DFT results

Within PBEsol, ordered NiGe0.25Si0.75 [Pm] is found to have a heat of formation of -0.53 eV per atom. Within LAK, YZrCo6B4 [P6/mmm] (remark: doubtful: it includes the strain energy of another functional's geometry) is found to have a heat of formation of -0.24 eV per atom. A sheet of Sn2Ge2TeSe7 was studied in PBEsol, where its heat of formation equals -0.17 eV per atom. Within PBEsol, Fe2HfO4 [Fd-3m] is found to have a heat of formation of -1.94 eV per atom. ordered Zr0.2Ti0.8N [I4/m] was studied in r2SCAN, where its heat of formation equals -1.90 eV per atom. Within RPBE, Sr3CaZn2W2O12 [P1] (remark: doubtful: it includes the strain energy of another functional's geometry) is found to have a heat of formation of -2.21 eV per atom. Within PBEsol, Co8IrAg2Cu [Pm] is found to have a heat of formation of 0.21 eV per atom. Within PBE, AgCuNiSn [Pmn2_1] (remark: doubtful: it includes the strain energy of another functional's geometry) is found to have a heat of formation of 0.04 eV per atom. Within rSCAN, Al2InGa3N6 [P31m] (remark: doubtful: it includes the strain energy of another functional's geometry) is found to have a heat of formation of -0.87 eV per atom. TeSe [C2] was studied in PET-MAD-S 1.6+D3(BJ) (machine-learned potential), where its heat of formation equals -0.02 eV per atom. chalcopyrite copper aluminum disulfide was studied in r2SCAN, where its heat of formation equals -0.99 eV per atom. Mo2Pt3Au3 [P4mm] was studied in rev-vdW-DF2 (remark: doubtful: it includes the strain energy of another functional's geometry), where its heat of formation equals 0.20 eV per atom. Pd4SeS7 [R3] was studied in r2SCAN (remark: doubtful: it includes the strain energy of another functional's geometry), where its heat of formation equals -0.28 eV per atom. Within LDA, ordered In0.5Ga0.5Se [Cm] (remark: doubtful: it includes the strain energy of another functional's geometry) is found to have a heat of formation of -0.52 eV per atom. Within PET-OMat-S (machine-learned potential), Bi2TaNb3Ge4Sb2 [I4mm] is found to have a heat of formation of -0.17 eV per atom. InGaScAlO6 [R3] was studied in LDA (remark: doubtful: it includes the strain energy of another functional's geometry), where its heat of formation equals -2.75 eV per atom.